First-principles data

Re1 Se4 Sn1 (P2/m, #10); r2SCAN+rVV10; E_form -0.26 eV per atom
WCo3 (Pm-3n), spins ferromagnetic; r2SCAN; E_form 0.19 eV per atom